Within r2SCAN ΔSCF on r2SCAN+rVV10 geometries, a Sn atom (bonded to 4 Cl, and to N of the surface) of intact adsorbed SnCl4 on (0001) surface of β-Si₃N₄ with NH₂ and NH coverages of 6.0 and 6.0 nm⁻² (adsorption density 0.67 nm⁻²) (remark: its lab check passed, but had no case like this; its calibration, in a metal, may not carry over; less sure, as electrons probably drifted into a level that the hole pulls down) is found to have a Sn 3d5/2 core-electron binding energy (CEBE) from the adsorbate-free substrate's vacuum level on a scale anchored to one measured line of 491.82 eV.